Calculated properties

| Crystal | Space group | System | Functional | Remark | Result |
|---|---|---|---|---|---|
| palladium silicide (Pd2Si) | P-62m, hexagonal | platinum impurity atoms dissolved, chemical potentials bounded by the elemental phases or spontaneous vacancy formation, competing compounds not considered | PBEsol on r²SCAN geometries | not checked against measurements; this route is in doubt | equilibrium interstitial diffusion activation energy Q in the Pd-rich limit, measured from its lowest-energy site 2.27 eV; equilibrium interstitial diffusion activation energy Q in the Si-rich limit, measured from its lowest-energy site 3.42 eV |
| divanadium nitride (V2N) | P-31m, trigonal | beryllium impurity atoms dissolved, chemical potentials bounded by the elemental phases or spontaneous vacancy formation, competing compounds not considered | optB86b-vdW on r²SCAN geometries | not checked against measurements | equilibrium interstitial diffusion activation energy Q in the V-rich limit, measured from its lowest-energy site 2.65 eV; equilibrium interstitial diffusion activation energy Q in the N-rich limit, measured from its lowest-energy site 4.05 eV |
| NiSi2 | Fm-3m | dissolved Mo, rich limits set by the pure elements or spontaneous vacancies, ignoring other compounds | RPBE on r²SCAN geometries | not checked against measurements; this route is in doubt | equilibrium interstitial diffusion activation energy Q in the Ni-rich limit, measured from its lowest-energy site 4.95 eV; equilibrium interstitial diffusion activation energy Q in the Si-rich limit, measured from its lowest-energy site 4.95 eV |